At the PBE0-D3(BJ)//ωB97X-D3(BJ) level, the product adduct in the gas-phase ligand-exchange reaction of MoO2Br2 with Al(C2H5)3 to give MoO2(C2H5)Br and Al(C2H5)2Br (total electron spin 0) (remark: not checked against measurements) shows an enthalpy relative to the separated reactants at 298 K of -168.3 kJ mol⁻¹.
At the ωB97M-V//ωB97X-D3(BJ) level, the reactant complex of the gas-phase reaction HfCl4 + cyclo[OSiH2OSiH2OSiH2] → Hf(OSiH2OSiH2OSiH2Cl)Cl3 (singlet; second reactant: a molecular model of a siloxane ring of three Si; surface modeled: silica) (remark: not checked against measurements) shows an enthalpy relative to the separated reactants at 298 K of -49.9 kJ mol⁻¹.
According to r²SCAN-D4//ωB97X-D3(BJ), the reactant complex of the gas-phase reaction RuO4 + SiF(OSiH3)3 → RuO3(OSi(OSiH3)3)F (singlet; second reactant: a molecular model of a fluoride; surface modeled: silica) (remark: not checked against measurements) has an enthalpy relative to the separated reactants at 298 K of -20.2 kJ mol⁻¹.
At the PBE0-D3(BJ)//ωB97X-D3(BJ) level, the MoCl4···SiH2Cl2 precursor complex on the gas-phase silylation pathway to Mo(SiHCl2)Cl3 + HCl (S = 1) (remark: not checked against measurements) shows an enthalpy relative to the separated reactants at 298 K of -15.6 kJ mol⁻¹.
At the ωB97M-V//ωB97X-D3(BJ) level, the product complex of the gas-phase silylation Rh(C2H4)2Cp + SiH4 → Rh(C2H4)2(SiH3) + CpH (total electron spin 0) (remark: not checked against measurements) shows an enthalpy relative to the separated reactants at 298 K of 3.5 kJ mol⁻¹.
According to PW6B95-D3(BJ)//ωB97X-D3(BJ), the product complex of the gas-phase reaction Si(CH3)3(NHSi(CH3)3) + SiF(OH)(OSiH3)2 → Si(CH3)3(OSiF(OSiH3)2) + Si(CH3)3(NH2) (singlet; second reactant: a molecular model of a silanol beside a fluoride; surface modeled: silica) (remark: not checked against measurements) has an enthalpy relative to the separated reactants at 298 K of -94.0 kJ mol⁻¹.
According to ωB97M-V//ωB97X-D3(BJ), the pre-reactive complex in the gas-phase insertion reaction of ScCl3 with SiCl2 to give Sc(SiCl3)Cl2 (total electron spin 0) (remark: not checked against measurements) has an enthalpy relative to the separated reactants at 298 K of -119.8 kJ mol⁻¹.
At the r²SCAN-D4//ωB97X-D3(BJ) level, the AlH(CH3)2···OH pre-reaction complex for gas-phase abstraction leading to Al(CH3)2 + H2O (doublet spin state) (remark: not checked against measurements) shows an enthalpy relative to the separated reactants at 298 K of -237.1 kJ mol⁻¹.
At the r²SCAN-D4//ωB97X-D3(BJ) level, the reactant complex (RC) for Si(CH3)3(OCH3) + HOSiH2OSiH2OH → Si(CH3)3(OSiH2OSiH2OH) + CH3OH in the gas phase (singlet; second reactant: a molecular model of a pair of neighbouring silanols; surface modeled: silica) (remark: not checked against measurements) shows an enthalpy relative to the separated reactants at 298 K of -49.8 kJ mol⁻¹.
At the ωB97M-V//ωB97X-D3(BJ) level, the reactant complex of the gas-phase ligand exchange Rh(acac)(cod) + BH3 → RhH(cod) + BH2OC(CH3)(CHC(CH3)(O)) (singlet; acac: acetylacetonate, cod: 1,5-cyclooctadiene) (remark: not checked against measurements) shows an enthalpy relative to the separated reactants at 298 K of -76.6 kJ mol⁻¹.
At the ωB97M-V//ωB97X-D3(BJ) level, the reactant complex of the gas-phase protolysis NiCp2 + N2H4 → Ni(NH2NH)Cp + CpH (S = 1) (remark: not checked against measurements) shows an enthalpy relative to the separated reactants at 298 K of -12.8 kJ mol⁻¹.
According to r²SCAN-D4//ωB97X-D3(BJ), the reactant complex of the gas-phase reaction Mo(MeCp)(CO)2(NO) + Si(NH2)4 → Mo(NH2)(CO)2(NO) + Si(NH2)3(cyclo[C(CH3)CHCHCHCH]) (singlet; second reactant: a molecular model of an amino group; surface modeled: silicon nitride) (remark: not checked against measurements) has an enthalpy relative to the separated reactants at 298 K of -22.9 kJ mol⁻¹.